{"compound": "aqueous [Bi(NH3)5(H2O)3]³⁺", "system": "square antiprismatic, singlet", "method": "B3LYP-D4/C-PCM with 12 explicit outer waters", "average Bi–N(NH₃) bond distance [Å]": 2.513, "average Bi–Ow bond distance [Å]": 2.799, "number of hydrogen bonds accepted from the solute by outer-shell water molecules": 11, "number of hydrogen bonds donated to the solute by outer-shell water molecules": 3}
{"compound": "Bi(NH3)(OH)(H2O)4²⁺ (aq)", "system": "singlet state, octahedral geometry", "method": "B3LYP-D4/C-PCM with 12 explicit outer waters", "average Bi–N(NH₃) bond distance [Å]": 2.356, "average Bi–OH bond length [Å]": 2.175, "average Bi–Ow bond distance [Å]": 2.609, "number of hydrogen bonds accepted from the solute by outer-shell water molecules": 11, "number of hydrogen bonds donated to the solute by outer-shell water molecules": 6}